Calculated properties

ordered Mg0.5Zn0.5O in R3m, no. 160, +2.4% biaxial strain parallel to (0001) by DFT (PBEsol) → cell length a 3.312 Å, c 15.43 Å, theoretical density 4.136 g/cm^3, mean nearest-neighbour (NN) spacing 1.982 Å, smallest first-neighbour distance of magnesium 1.986 Å, longest Mg–neighbour distance in the first coordination sphere 1.993 Å
TiIrSi2 in P21/m, no. 11, +1% biaxial strain parallel to (001) by PET-MAD-S 1.6 (machine-learned potential) → strain energy E_s 1.826 meV/atom, direction-averaged in-plane stress σ_ip (positive for tension) 2.084 GPa
Ga2AlAs2Sb in Imm2, no. 44 by DFT-LDA → conduction-band effective mass 0.04 m0
Ba3In2O3Se3 in Imm2, no. 44 by r2SCAN meta-GGA → E_form -1.82 eV per atom
CaCdAlSi2 in P3m1, no. 156, at the lattice parameters of SrCdAlSi2 by PW91 → DOS within ~0.2 eV of E_F 0.385 states/eV per atom
Ru3Ni in Immm, no. 71, at 3 GPa by SevenNet-l3i5 (machine-learned potential) (remark: doubtful: it relaxed to a cell whose proportions differ from the given one's by over 8%) → V/N 13.0 A^3/atom
TaW2MoN4 in P3m1, no. 156, +1.2% biaxial strain parallel to (0001) by DFT (PBEsol) → V/N 12.1 A^3/atom
ordered PbSe0.75Te0.25 in P4mm, no. 99 by r2SCAN+rVV10 → calculated energy gap 0.39 eV
2H-gallium monoarsenide, uniaxial strain ε = +3.6% along [11-20] by DFT (PBE) → mean transverse strain ε_trans -0.748 %
FeNbO4 (ferric niobate) in Cmmm, no. 65 by DFT (PBE) (remark: not the ground state; doubtful) → DOS within ~0.2 eV of E_F 0.238 states/eV per atom, spin polarisation in the vicinity of the Fermi level -27.93 %
ReMoWSe9 in P3m1, no. 156 by r2SCAN meta-GGA → E_form 0.19 eV per atom
AgGeF6 in P-1, no. 2 by PW91 (remark: doubtful: it includes the strain energy of another functional's geometry) → E_form -1.90 eV per atom